Calculated properties

[r2SCAN + SOC] SnCo3La2 [R-3m]: MCA constant = -0.86 MJ/m³, MCA energy = -0.22 meV per magnetic atom
[r2SCAN] NaBS2O8 [P2/c], 300 K: κ_lat = 1.5 W m-1 K-1, lattice thermal conductivity κ_pure of isotopically pure material = 1.5 W m-1 K-1, κ_lat (grain size 100 nm) = 1.4 W m-1 K-1, lattice thermal diffusivity α_L = 0.78 mm²/s, heat-capacity-weighted anharmonic phonon linewidth as a percentage of frequency = 3.9